Calculated properties

formula	symmetry	system	functional	remark	result
theta-CuGa₂	P4/mmm, No. 123	+3% (001) biaxial strain	DFT (PBEsol)	-	electronic DOS in a window of about ±0.2 eV centered on the Fermi energy 0.290 states/eV per atom; average in-plane stress (σxx + σyy)/2 (tensile > 0) 4.079 GPa
Na2ScBiSb	P4/nmm	at 1.5 GPa	DFT-LDA	-	electronic DOS in a window of about ±0.2 eV centered on the Fermi energy 0.847 states/eV per atom
PbSnBi2	P-6m2	-	WC	doubtful	electronic DOS in a window of about ±0.2 eV centered on the Fermi energy 0.349 states/eV per atom
WP2	C2/m	+1% biaxial strain in the (100) plane	DFT (PBEsol)	-	electronic DOS in a window of about ±0.2 eV centered on the Fermi energy 0.270 states/eV per atom; energy difference ΔE with respect to the unstrained lattice 3.481 meV atom⁻¹; average in-plane stress (σxx + σyy)/2 (tensile > 0) 3.907 GPa